First-principles data

r²SCAN+U shifted to the HSE06 gap predicts that K₃FeIn₂O₆ in C2/m, #12 has an optical absorption edge at 1 μm⁻¹ (direct transitions only) of 3.80 eV, a calculated blueshift of the absorption onset from the bandgap of 0.26 eV, an optical absorption edge at 10 μm⁻¹ (direct transitions only) of 4.36 eV, an α_direct at λ = 589 nm of 0.00 per μm and a theoretical maximum power conversion efficiency of a 0.5 μm thick solar cell from direct absorption of 0.3 %. r²SCAN+rVV10 shifted to the HSE06 gap gives Rb₂SiS₃ in C2/m, #12 an optical absorption edge at 1 μm⁻¹ (direct transitions only) of 4.52 eV, a calculated blueshift of the absorption onset from the bandgap of 0.61 eV, an optical absorption edge at 10 μm⁻¹ (direct transitions only) of 4.97 eV, an α_direct at λ = 589 nm of 0.00 per μm and a theoretical maximum power conversion efficiency of a 0.5 μm thick solar cell from direct absorption of 0.0 %. r²SCAN+rVV10 shifted to the HSE06 gap predicts that NaBr11 in P-1 has an optical absorption edge at 1 μm⁻¹ (direct transitions only) of 2.82 eV, a calculated blueshift of the absorption onset from the bandgap of 0.20 eV, an optical absorption edge at 10 μm⁻¹ (direct transitions only) of 3.10 eV, an α_direct at λ = 589 nm of 0.00 per μm and a theoretical maximum power conversion efficiency of a 0.5 μm thick solar cell from direct absorption of 6.3 %. r²SCAN shifted to the HSE06 gap predicts that La₃GdO₄Br₄ in P4mm, #99 has an optical absorption edge at 1 μm⁻¹ (direct transitions only) of 5.49 eV, a calculated blueshift of the absorption onset from the bandgap of 0.13 eV, an optical absorption edge at 10 μm⁻¹ (direct transitions only) of 6.51 eV, an α_direct at λ = 589 nm of 0.00 per μm and a theoretical maximum power conversion efficiency of a 0.5 μm thick solar cell from direct absorption of 0.0 %. r²SCAN shifted to the HSE06 gap + spin-orbit coupling gives NaPb2LaBr8 in P2/m an optical absorption edge at 1 μm⁻¹ (direct transitions only) of 3.60 eV, a calculated blueshift of the absorption onset from the bandgap of 0.28 eV, an optical absorption edge at 10 μm⁻¹ (direct transitions only) of 3.75 eV, an α_direct at λ = 589 nm of 0.00 per μm and a theoretical maximum power conversion efficiency of a 0.5 μm thick solar cell from direct absorption of 0.9 %. r²SCAN shifted to the HSE06 gap gives NaMn(SeO₄)₂ in C2/m, #12 an optical absorption edge at 1 μm⁻¹ (direct transitions only) of 2.96 eV, a calculated blueshift of the absorption onset from the bandgap of 0.03 eV, an optical absorption edge at 10 μm⁻¹ (direct transitions only) of 4.61 eV, an α_direct at λ = 589 nm of 0.00 per μm and a theoretical maximum power conversion efficiency of a 0.5 μm thick solar cell from direct absorption of 1.3 %. r²SCAN+rVV10 shifted to the HSE06 gap gives Sn2O3 in R-3 an optical absorption edge at 1 μm⁻¹ (direct transitions only) of 3.54 eV, a calculated blueshift of the absorption onset from the bandgap of 0.32 eV, an optical absorption edge at 10 μm⁻¹ (direct transitions only) of 3.85 eV, an α_direct at λ = 589 nm of 0.00 per μm and a theoretical maximum power conversion efficiency of a 0.5 μm thick solar cell from direct absorption of 1.0 %. r²SCAN+U+rVV10 shifted to the HSE06 gap gives RbTlCoBr₄ in P2₁/m, #11 an optical absorption edge at 1 μm⁻¹ (direct transitions only) of 4.03 eV, a calculated blueshift of the absorption onset from the bandgap of 0.07 eV, an optical absorption edge at 10 μm⁻¹ (direct transitions only) of 4.77 eV, an α_direct at λ = 589 nm of 0.00 per μm and a theoretical maximum power conversion efficiency of a 0.5 μm thick solar cell from direct absorption of 0.0 %.